Formula; System; Functional; Lowest zone-center optical phonon frequency (negative if imaginary) [cm^-1]
alpha-diplatinum silicide; (110) biaxial strain, ε = +2.4%; r²SCAN; 116.7